Computed values

- ordered Ga2.5Al1.5N3As (P3m1): HSE06 energy of formation -0.48 eV per atom